DFT results

With DFT (r2SCAN), we obtain for FeCoB (Ima2) a calculated density of 7.85 g/cc, a signed distance to the hull of all other phases (positive above) of 22 meV/atom, an atomization energy per atom of 5.43 eV atom⁻¹ and a DOS at the Fermi level of 0.49 per eV per atom.
With r²SCAN+U+rVV10, we obtain for Ni2V4O9 (C2/c) a largest atomic magnetic moment of 1.65 μB, a saturation magnetic polarisation J_s of 0.00 T and an energy of the lowest non-ferromagnetic order relative to the ferromagnetic state of -27 meV per magnetic atom.
Calculations on Tl2HgSiTe4 (I-42m) with derived from DFT (r²SCAN) yield an E_g (r2SCAN starting point of G0W0) of 0.64 eV.
Calculations on a (105) slab of Zr9S2 (I41/amd) with DFT (r2SCAN) yield a surface formation energy of 1.69 J/m².
With DFT (r2SCAN), we obtain for a (112) slab of ScAu2 (I4/mmm) a work function Φ of 3.51 eV.
With GW (G₀W₀@r²SCAN), we obtain for Rb2Ge2Se5 (C2/c) (start: r²SCAN) a calculated band-gap energy of 3.25 eV.
With DFT (PBEsol), we obtain for Tm2Ni2Cd3 (Cmmm) a f → unoccupied band transition energy within Hubbard-I of 4.5 eV.
Calculations on Ba3Y2O6 (I4/mmm) with DFT (r2SCAN) yield a calculated density of 5.54 g/cc, a signed distance to the hull of all other phases (positive above) of 48 meV/atom and an atomization energy per atom of 6.09 eV atom⁻¹.